| Compound | System | Method | Remark | Result |
|---|---|---|---|---|
| low-density a-InGaZnO4 (ρ = 5.24 g/cm³) | Ga atom (neighbours O at 1.84, 1.85, 1.89 and 1.97 Å; nearest metal In at 3.06 Å; 1.76 Å from the defect) at an O vacancy (charge +1; the missing O was bonded to 2 Ga and 1 Zn; nearest metals Ga at 1.8 Å, Ga at 1.8 Å, Zn at 2.2 Å, Ga at 3.2 Å and In at 3.4 Å) | DFT (r2SCAN) | a learned potential made the glass; this form is never the stable one in HSE06 | atomic s spin population ρs in the PAW sphere 0.017 electrons; p-electron spin moment of the atom within its PAW sphere 0.025 electrons; spin-up minus spin-down d occupation in the atom's PAW sphere 0.011 electrons |
| amorphous-phase Ga2O3 | O atom (neighbours Ga at 1.82 Å (which has 3 O), Ga at 1.88 Å (4 O), Ga at 2.09 Å (6 O); 3.05 Å from the defect) at interstitial H (charge 0; as a hydroxyl; nearest metals Ga at 2.1 Å, Ga at 2.4 Å, Ga at 2.6 Å, Ga at 2.9 Å and Ga at 3.4 Å) | LAK on r2SCAN geometries | a learned potential made the glass; this form is never the stable one in HSE06 | atomic s spin population ρs in the PAW sphere 0.008 electrons; p-electron spin moment of the atom within its PAW sphere 0.080 electrons |
| amorphous oxide with a metal composition of In:Ga:Zn = 3:2:1 | Zn atom (neighbours O at 1.87, 1.91 and 2.06 Å; nearest metal Ga at 2.66 Å; 1.68 Å from the defect) at an O vacancy holding one H (charge 0; as H on metal; the missing O was bonded to 1 Ga and 3 Zn; nearest metals Zn at 1.7 Å, Ga at 1.8 Å, Zn at 2.0 Å, In at 3.2 Å and Ga at 3.5 Å) | DFT (r2SCAN) | a learned potential made the glass; this form is never the stable one in HSE06 | atomic s spin population ρs in the PAW sphere 0.033 electrons; p-electron spin moment of the atom within its PAW sphere 0.048 electrons; spin-up minus spin-down d occupation in the atom's PAW sphere 0.022 electrons |